Calculated properties

At the an optimally tuned hybrid (PBE-based) level, NH₄NaLi₂Lu₃Be₂F₁₇ in No. 159 shows a tuned fraction of short-range exact exchange of 47.5 % and a second central moment of the Wannier function used in the tuning procedure of 0.63 Å². According to an optimally tuned hybrid (PBE-based), Ca2PbTiO6 in P21/c has a tuned fraction of short-range exact exchange of 21.6 % and a second central moment of the Wannier function used in the tuning procedure of 1.16 Å².